Computed values

According to hybrid DFT (HSE06), an N dangling bond (backed by two Si and one Al) with Se in place of the N near the interface of Si3N4 on the polar faces of Al0.25Ga0.75N (1.1 Å into the amorphous Si3N4 from interface 1, the metal face, (0001), of Al0.25Ga0.75N against Si3N4) (remark: one site in one model; not checked against measurements) has a passivation reaction energy (negative if exothermic) exchanging atoms with trigonal Se and N2 molecules (Fermi level at mid-gap of Al0.25Ga0.75N) of 0.58 eV.